First-principles data

crystal & symmetry & method & result \\
\hline
orthorhombic Y$_2$NiIr & Amm2, #38 & DFT-r2SCAN & Y 4d PDOS at E$_F$ (states/eV/Y atom) 0.51; Ni 3d PDOS at E$_F$ (states/eV/Ni atom) 0.37; Ir 5d PDOS at E$_F$ (states/eV/Ir atom) 0.35 \\
tetragonal Nb$_2$FeIn & P4/mmm, #123 & DFT-r2SCAN & C$_{11}$ 270 GPa; C$_{12}$ 78.5 GPa; C$_{13}$ 100 GPa; C$_{33}$ 230 GPa; C$_{44}$ 77.3 GPa; C$_{66}$ 35.1 GPa \\